Simulation summary

Task: estimate the LAK result for Mg2ZnCd3O6 in No. 8 (remark: doubtful: it includes the strain energy of another functional's geometry).
Answer: formation energy referenced to the P31m phases of Mg5ZnO6 and ZnCd5O6 5.581 meV/atom